Simulation summary

ordered Hf0.5Zr0.5Cu3 [Pmm2, No. 25], Fe atom occupying a Cu lattice site (site 3 of 4), substitution level 1/24; HSEsol; density of states within about 0.4 eV of the Fermi level: 0.375 states/eV per atom
Ta3V2CN4 [P-6m2, No. 187], neutral N vacancy defect (next to 6 Ta), 40-atom supercell; PBEsol; density of states within about 0.4 eV of the Fermi level: 0.377 states/eV per atom
La4Rh3 [I-43d, No. 220], neutral Rh self-interstitial, 28-atom supercell; PBEsol (remark: doubtful: the average over energy may be far from the value at the Fermi level itself, and can even change the other way); density of states within about 0.4 eV of the Fermi level: 0.592 states/eV per atom
Bi3Se3O [P63/m]; HSE06 (remark: doubtful); density of states within about 0.4 eV of the Fermi level: 0.268 states/eV per atom
Ni3Sb2As2 [P21/c, No. 14], Ag atom occupying a Ni lattice site (8-fold site), substitution level 1/12; HSE06; density of states within about 0.4 eV of the Fermi level: 0.383 states/eV per atom
beta-Hg [I4/mmm, No. 139], neutral H in an interstitial position, 32-atom supercell; r2SCAN (remark: doubtful: it relaxed to a cell whose proportions differ from the given one's by over 8%); density of states within about 0.4 eV of the Fermi level: 0.162 states/eV per atom
Ca2CoPt3Si4 [P-4m2, No. 115], neutral Co on the Si site (site 2 of 3), 30-atom supercell; PBEsol; density of states within about 0.4 eV of the Fermi level: 0.570 states/eV per atom; spin polarisation near the Fermi level: -4.28 %; largest spin moment on one atom: 1.323 μB
NiZrP2 [P4/nmm, No. 129]; LDA; density of states within about 0.4 eV of the Fermi level: 0.506 states/eV per atom
Pd8AuSn2 [C2/m]; HSEsol; density of states within about 0.4 eV of the Fermi level: 0.299 states/eV per atom
CuTi2Sb3 [P-4m2, No. 115]; r2SCAN+SOC; density of states within about 0.4 eV of the Fermi level: 0.671 states/eV per atom
CoPtNi3Al5 [P4mm, No. 99], Hg atom occupying an Al lattice site (site 5 of 5), substitution level 1/20; BEEF-vdW; density of states within about 0.4 eV of the Fermi level: 0.470 states/eV per atom
NbPt9Ga2 [P4/mmm], Si substituting for Ga, 1 in 4; HSE06; density of states within about 0.4 eV of the Fermi level: 0.265 states/eV per atom
Ba3Cr2O8 [R-3m, No. 166]; PBEsol; density of states within about 0.4 eV of the Fermi level: 0.398 states/eV per atom; spin polarisation near the Fermi level: 97.96 %; largest spin moment on one atom: 0.699 μB
La2PdCu3Al4 [C222, No. 21], Fe atom occupying a Cu lattice site (4-fold site), substitution level 1/9; HISS; density of states within about 0.4 eV of the Fermi level: 0.488 states/eV per atom; largest spin moment on one atom: 2.671 μB
Na2Li2PtO4 [Cm, No. 8]; PBEsol (remark: doubtful: a missing or small moment may come from starting with too little spin, or none); density of states within about 0.4 eV of the Fermi level: 0.731 states/eV per atom
Ta2Nb3CN4 [P-6m2], V substituting for Nb (site 2 of 2), 1 in 12; PBEsol; density of states within about 0.4 eV of the Fermi level: 0.320 states/eV per atom